Computed values

[HSE] HfSiO₄ (hafnium silicate) (space group I4₁/amd), Hᵢ–La_Hf, charge -1, spin 1/2, about C1 symmetry, nucleus: O with 1 Si at 1.61 Å, 1 Hf at 2.11 Å and 1 La at 2.34 Å, 2.0 Å from the atom with the most spin (remark: this charge is never the stable one): ¹⁷O HFC principal value Aii (lowest in magnitude) = -41.8 MHz, ¹⁷O HFC principal value Aii (second largest in magnitude) = -42.2 MHz, principal component of A(¹⁷O) with the largest absolute value = -78.1 MHz, A_iso^core(¹⁷O) = 8.90 MHz
[HSE] corundum (alumina), Hf_Al–Hf_Al, charge -1, spin 1/2, about Ci symmetry, nucleus: O with 3 Al at 1.83 to 2.11 Å and 1 Hf at 2.13 Å, 2.13 Å from the atom with the most spin, mean of 2 alike: ¹⁷O HFC principal value Aii (lowest in magnitude) = -0.58 MHz, ¹⁷O HFC principal value Aii (second largest in magnitude) = -1.12 MHz, principal component of A(¹⁷O) with the largest absolute value = -13.6 MHz, A_iso^core(¹⁷O) = 2.47 MHz
[HSE] monoclinic ZrO2 (space group P21/c), Mo on Zr's site, charge -1, spin 3/2, about C1 symmetry, nucleus: O with 2 Zr at 2.00 to 2.13 Å and 1 Mo at 2.03 Å, 2.03 Å from the atom with the most spin: ¹⁷O HFC principal value Aii (lowest in magnitude) = 0.05 MHz, ¹⁷O HFC principal value Aii (second largest in magnitude) = -1.31 MHz, principal component of A(¹⁷O) with the largest absolute value = 4.61 MHz, A_iso^core(¹⁷O) = 1.31 MHz
[HSE] B1 magnesium oxide, Ga_Mg–Ga_Mg, charge +1, spin 1/2, about C2v symmetry, nucleus: O with 2 Ga at 2.03 to 2.27 Å and 4 Mg at 2.05 to 2.21 Å, 2.27 Å from the atom with the most spin, mean of 2 alike (remark: this charge is never the stable one): ¹⁷O HFC principal value Aii (lowest in magnitude) = -132 MHz, ¹⁷O HFC principal value Aii (second largest in magnitude) = -132 MHz, principal component of A(¹⁷O) with the largest absolute value = -164 MHz, A_iso^core(¹⁷O) = 5.96 MHz
[HSE] hexagonal La2O3 (space group P-3m1), Al on La's site next to Ge on La's site, charge 0, spin 1/2, about C1 symmetry, nucleus: O with 5 La at 2.43 to 2.80 Å, 3.11 Å from the atom with the most spin, mean of 2 alike (remark: this charge is never the stable one): ¹⁷O HFC principal value Aii (lowest in magnitude) = -7.39 MHz, ¹⁷O HFC principal value Aii (second largest in magnitude) = -7.43 MHz, principal component of A(¹⁷O) with the largest absolute value = -21.8 MHz, A_iso^core(¹⁷O) = 3.97 MHz
[HSE] HfZrO4 (space group Pc), N on O's site next to Y on Hf's site, polar orthorhombic phase, Hf and Zr in alternate (001) planes, charge +3, spin 1/2, on the O site with 2 Hf and 1 Zr at a mean 2.11 Å, about C1 symmetry, nucleus: O with 2 Zr at 2.02 to 2.20 Å and 1 Hf at 2.13 Å, 3.25 Å from the atom with the most spin: ¹⁷O HFC principal value Aii (lowest in magnitude) = -1.28 MHz, ¹⁷O HFC principal value Aii (second largest in magnitude) = -1.31 MHz, principal component of A(¹⁷O) with the largest absolute value = -6.01 MHz, A_iso^core(¹⁷O) = 1.08 MHz
[HSE] wurtzite ZnO (space group P63mc), Ag on Zn's site next to a vacancy of Zn, charge 0, spin 1/2, about Cs symmetry, nucleus: O with 4 Zn at 1.98 Å, 2.98 Å from the atom with the most spin: ¹⁷O HFC principal value Aii (lowest in magnitude) = 1.41 MHz, ¹⁷O HFC principal value Aii (second largest in magnitude) = 1.46 MHz, principal component of A(¹⁷O) with the largest absolute value = -16.2 MHz, A_iso^core(¹⁷O) = 4.84 MHz
[HSE] bixbyite indium oxide, Os_In defect, charge +2, spin 3/2, on the In site with 6 O at a mean 2.18 Å, about S6 symmetry, nucleus: O with 4 In at 2.10 to 2.26 Å, 4.05 Å from the atom with the most spin, mean of 6 alike: ¹⁷O HFC principal value Aii (lowest in magnitude) = -1.45 MHz, ¹⁷O HFC principal value Aii (second largest in magnitude) = -2.44 MHz, principal component of A(¹⁷O) with the largest absolute value = -3.64 MHz, A_iso^core(¹⁷O) = 0.81 MHz
[HSE] rutile GeO2 (space group P42/mnm), Y on Ge's site, charge +1, spin 1, about C2v symmetry, nucleus: O with 3 Ge at 1.87 to 1.92 Å, 2.55 Å from the atom with the most spin, mean of 4 alike: ¹⁷O HFC principal value Aii (lowest in magnitude) = 1.30 MHz, ¹⁷O HFC principal value Aii (second largest in magnitude) = 1.43 MHz, principal component of A(¹⁷O) with the largest absolute value = -7.33 MHz, A_iso^core(¹⁷O) = 2.24 MHz
[HSE] rutile (titanium dioxide), Ru_Ti defect, charge 0, spin 1, about D2h symmetry, nucleus: O with 3 Ti at 1.95 to 1.98 Å, 4.08 Å from the atom with the most spin, mean of 8 alike: ¹⁷O HFC principal value Aii (lowest in magnitude) = 0.04 MHz, ¹⁷O HFC principal value Aii (second largest in magnitude) = 0.06 MHz, principal component of A(¹⁷O) with the largest absolute value = -0.86 MHz, A_iso^core(¹⁷O) = 0.14 MHz
[HSE] monoclinic HfO2 (space group P21/c), Hg on Hf's site, charge -1, spin 1/2, about C1 symmetry, nucleus: O with 3 Hf at 2.14 to 2.21 Å and 1 Hg at 2.21 Å, 4.36 Å from the atom with the most spin: ¹⁷O HFC principal value Aii (lowest in magnitude) = -12.8 MHz, ¹⁷O HFC principal value Aii (second largest in magnitude) = -13.0 MHz, principal component of A(¹⁷O) with the largest absolute value = -58.5 MHz, A_iso^core(¹⁷O) = 12.8 MHz